Calculated properties

Within DFT (r2SCAN), Ni3RhAs8 (P2/m, #10) is found to have a mean net atomic charge of Ni from Bader analysis of 0.09 e, a mean net atomic charge of Rh from Bader analysis of -0.16 e and a mean net atomic charge of As from Bader analysis of -0.02 e. Na5Ho4Si4O16F (I-4, #82) was studied in DFT (r2SCAN), where its mean net atomic charge of Na from Bader analysis equals 0.89 e, its mean net atomic charge of Ho from Bader analysis equals 2.25 e, its mean net atomic charge of Si from Bader analysis equals 3.30 e, its mean net atomic charge of O from Bader analysis equals -1.61 e and its mean net atomic charge of F from Bader analysis equals -0.85 e.